First-principles data

Calculations on W replacing Sc (next to 7 Cu, 6 Sc and 1 Zn) in ZnCu5Sc6 in #65 (1 in 18) with PET-OMAD-S (machine-learned potential) yield a substitution energy of 2.18 eV.
With PBEsol, we obtain for Cd replacing In in InAgTe2 in #122 (1 in 8) (remark: doubtful) a substitution energy of 0.27 eV.
Calculations on N replacing C (next to 4 Ta and 2 W) in TiW3Ta2C6 in #99 (1 in 24) with r2SCAN yield a substitution energy of -0.86 eV.
Calculations on Ge replacing Sb (5-fold site) in Ti2CuSb3 in #115 (1 in 12) with PET-MAD-S 1.6 (machine-learned potential) yield a substitution energy of 0.46 eV.
With r2SCAN, we obtain for Ag replacing Mg in wurtz-stannite Cu2MgSiS4 (1 in 4) a substitution energy of 2.95 eV.
Calculations on Pt replacing Ru in Al5RuSc in #123 (1 in 4) with PBEsol (remark: doubtful) yield a substitution energy of -1.03 eV.
Calculations on La replacing Ca in ordered CaRh2In0.5Ga1.5 in #21 (1 in 6) with r2SCAN yield a substitution energy of -0.72 eV.
Calculations on Ni replacing Si in Lu2SiO5 in #14 (1 in 4) with HSE06 yield a substitution energy of 8.40 eV.
Calculations on Zr replacing Cu in orthorhombic CuSrO2 (1 in 8) with PET-OMat-S (machine-learned potential) yield a substitution energy of -5.27 eV.
With LDA, we obtain for P substituting for Te in CdZn2S2Te in Imm2 (1 in 5) (remark: doubtful: it includes the strain energy of another functional's geometry) a substitution energy of 0.81 eV.
With optB88-vdW, we obtain for Mn replacing Ru in RuNiBaGe2 in #119 (1 in 5) (remark: doubtful: it includes the strain energy of another functional's geometry) a substitution energy of 0.72 eV.
Calculations on Al replacing Sn in Sn2Pd6P in #157 (1 in 12) with r2SCAN yield a substitution energy of -1.05 eV.
With r2SCAN, we obtain for S replacing O (site 2 of 3) in GaBi3O6 in #14 (1 in 24) (remark: doubtful: it includes the strain energy of another functional's geometry) a substitution energy of 1.71 eV.
With PBEsol, we obtain for Ag substituting for Rh in Rh3Pt in Pm-3m (1 in 24) a substitution energy of 0.81 eV.
Calculations on Te replacing Se in BiLa3Se2 in #164 (1 in 8) with HSE06 yield a substitution energy of 0.76 eV.
With PBEsol, we obtain for Sb replacing Ti in pseudobrookite-type Ti2MgO5 (1 in 12) a substitution energy of 6.36 eV.